Computed values

[r²SCAN] rhombohedral Cr₂Se₃ (#148), (0001)-plane biaxial strain: -3%, cell clamped out of plane: total magnetic moment per atom = 1.20 μB per atom
[HISS] MnLiKO₂ (#12), magnetic moments reversed on every other (010) plane: total magnetic moment per atom = 0.00 μB per atom
[r²SCAN+rVV10] MnFe2B4 (Immm): total magnetic moment per atom = 0.85 μB per atom
[r²SCAN] MnCuRbTe₂ (#119), +2.4% [001] uniaxial strain: total magnetic moment per atom = 1.00 μB per atom
[WC] Cr4InTe8 (F-43m), spins up-up-down-down: total magnetic moment per atom = 0.00 μB per atom
[HSE06] Ni₇Mn (#225), under 4 GPa: total magnetic moment per atom = 1.17 μB per atom
[TPSS] V₃NbCN₃ (#156): total magnetic moment per atom = 0.23 μB per atom
[r²SCAN+SOC] AuIrF₆ (#148): total magnetic moment per atom = 0.17 μB per atom
[r²SCAN-L] PbCoRuO₆ (#149): total magnetic moment per atom = 0.13 μB per atom
[LDA (VWN)] InCoFe (#194): total magnetic moment per atom = 1.11 μB per atom
[TASK] MoVSnS₆ (#156), under 1 GPa: total magnetic moment per atom = 0.12 μB per atom
[r²SCAN+SOC] CrMg6 (Fm-3m) (remark: not the ground state): total magnetic moment per atom = 0.52 μB per atom